Si(111), with one CH3 on each top Si atom, F atom (bonded to Si of the surface) of reacted XeF2 (split into Xe (with no bond to the surface), CH3F (with CH3 from the slab, with no bond to the surface) and F (on Si)), coverage 0.87 per nm² by r2SCAN+rVV10 (remark: other products may be lower) → fluorine–silicon bond distance to the surface 1.64 Å, vertical offset Δz from the highest non-H atom of the pre-adsorption surface -0.4 Å
zinc-blende SiGe, fluorine–antimony complex (F_{i}–Sb_{Si}), an ordered alloy, charge 0, Cs symmetry by PBEsol at r2SCAN's lattice (remark: the defect has a further local mode, which wasn't calculated) → F–Si bond length at the defect (64-site supercell, single k-point) 1.840 Å
clean β-Si3N4(10-10) surface, F atom (bonded to Si of the surface; one of 2 alike) of reacted WF6 (split into F4W (on N) and 2 × F (on Si)), coverage 0.76 per nm² by r2SCAN+rVV10 (remark: other products may be lower) → fluorine–silicon bond distance to the surface 1.58 Å, vertical offset Δz from the highest non-H atom of the pre-adsorption surface 2.0 Å